formula, system, theory, remark, result
bare W(110), "tris(dimethylamino)silane adsorbed on a full inhibitor layer of aniline (bound by aniline → C6H6N* + ½ H2; 2.7 per nm²), 1.48 nm² cell, gas at 10 Pa", transition-state theory on r²SCAN+rVV10, not checked against measurements; with estimated vibrations, "base-10 logarithm of the equilibrium fractional coverage of the intact adsorbate at 250 °C, without reactions -7.0"
bare TiN(100) surface, "reaction [C2H6N]* + Mo(CO)6 → [C2H6N]Mo(CO)5* + CO at a full inhibitor layer of bis(dimethylamino)dimethylsilane (bound by SiMe2(NMe2)2 → SiC4H12N* + C2H6N*; 1.1 per nm²), 1.78 nm² slab cell, gas phase at 10 Pa", transition-state theory on optB88-vdW//r²SCAN+rVV10, not checked against measurements; an unconfirmed saddle; other bonds change too; with estimated vibrations, "base-10 logarithm of the per-site net rate in s⁻¹ at 150 °C, assuming no competing reactions -19.6; base-10 logarithm of the per-site net rate in s⁻¹ at 250 °C, assuming no competing reactions -16.4; base-10 logarithm of the per-site net rate in s⁻¹ at 350 °C, assuming no competing reactions -14.2"